DFT results

Crystal  Case  Theory  Remark  Electron SBH at the interface on the tail side of the polarization vector [eV]  Electron barrier height for polarization directed toward the interface [eV]  p-type SBH (polarization away from the interface) [eV]  φBp at the interface where P points from the film into the electrode [eV]
metal-ferroelectric-metal stack of (001)-oriented Pca2_1 Hf0.5Zr0.5O2 and Ir(001) electrodes at zero bias  8 cation planes thick, ordered alloy, fcc Ir strained to fit the film, abrupt single-domain model, polarization counted from cubic fluorite  TASK on r²SCAN+rVV10 geometries  the same calculation in HSE06 missed its lab check; the electrode is strained by up to 7.4%; an electrode reconstructed  2.56  3.45  2.78  1.89